[HISS+SOC] CaPt2Ga2 (P4/nmm): density of states N(E) averaged over approximately EF ± 0.2 eV = 0.326 states/eV per atom
[r2SCAN+D3(BJ)-ATM] KAs2(110) (C2/m), 13.7 Å film: ionization potential (IP) = 3.94 eV
[PBEsol] ordered PbSe0.375Te0.25S0.375 (P2/m): formation enthalpy = -0.46 eV atom⁻¹
[HSE06] Mg2ZrPt3 (P-3m1), point defect Zr_Pt (q = 0) (next to 4 Mg and 4 Zr), 36-atom cell, from the pure elements (remark: doubtful: it includes the strain energy of another functional's geometry): E_form = 3.13 eV
[PBEsol] ZrTa2NbN4 (P-6m2) (remark: without LO-TO splitting): maximum zone-center phonon frequency (no LO-TO splitting) = 667 cm^-1
[HSE06] Cs2NiCl5 (I4mm), (100) surface, 14.4 Å film: calculated band-gap energy = 1.83 eV
[PBEsol+DMFT] SnNb2MoS8 (P3m1), neutral S vacancy (site 1 of 8), 36-atom cell: largest lasting magnetic moment of any d shell in the paramagnetic regime = 0.294 μ_B, maximum instantaneous local moment of a d shell = 1.758 μ_B
[LDA] Ti3Ni4 (R-3), Rh substituting for Ti, 1 in 12: density of states N(E) averaged over approximately EF ± 0.4 eV = 0.861 states/eV per atom
[PBEsol] Cs2PoCl2Br4 (I4/mmm): lowest zone-center optical phonon frequency (negative if imaginary) = 11.97 cm^-1
[PBEsol] CsIBr (Cm) (remark: doubtful): average electron effective mass = 0.58 m_0
[MACE-MPA-0 (machine-learned potential)] Co2WSi2 (I4/mmm): elastic stiffness constant C44 = 106.2 GPa, polycrystalline Poisson's ratio ν (Hill average) = 0.399, longitudinal acoustic velocity (polycrystalline average) = 5.848 km/s, S-wave velocity of the polycrystalline material = 2.399 km/s, Debye temperature ΘD from the average sound velocity = 356.7 K
[r2SCAN] TiNbRu3Al (Amm2), (010) surface, 4.3 Å film: calculated band-gap energy = 0.00 eV